First-principles data

Calculations on Br2I4Li5Na (Cmmm) with hybrid DFT (HSE06) (remark: doubtful: it includes the strain energy of another functional's geometry) yield a mixing energy relative to Na3BrI2 and Li3BrI2 in the I4/mmm structure of 4.140 meV atom⁻¹.